cubic Si (space group #227), C on Si's site at the extrinsic stacking fault on (111), net charge 0 e; r2SCAN (VASP); Bader charge of C (on the site nearest the fault plane) -2.4 e; shortest C-Si distance (on the site nearest the fault plane) 2.010 Å; displacement of C off its site (on the site nearest the fault plane) 0.00 Å; Bader charge of C (far from the fault) -2.4 e; shortest C-Si distance (far from the fault) 2.011 Å; displacement of C off its site (far from the fault) 0.00 Å
zircon-type ZrSiO4, Va_Si, ground-state structure at each charge state q; HSE (remark: not checked against measurements); change in formation energy at a hydrostatic volume change of -1.5% (charge -4, Fermi level at the valence band top) 305 meV; change in formation energy at a hydrostatic volume change of +1.5% (charge -4, Fermi level at the valence band top) -335 meV; change in formation energy at -2% biaxial strain in the (001) plane (charge -4, Fermi level at the valence band top) 319 meV; change in formation energy at +2% biaxial strain in the (001) plane (charge -4, Fermi level at the valence band top) -462 meV; change in formation energy at -1% strain under uniaxial stress along [100] in the most favourable orientation (charge -4, Fermi level at the valence band top) 81 meV; change in formation energy at +1% strain under uniaxial stress along [100] in the most favourable orientation (charge -4, Fermi level at the valence band top) -102 meV